DFT results

| Compound | Space group | System | Method | Surface energy [J/m^2] |
|---|---|---|---|---|
| rhombohedral Be2Zn3Se5 | R3m | (11-20)-oriented surface, 3.8 Å film | PBEsol | 0.34 |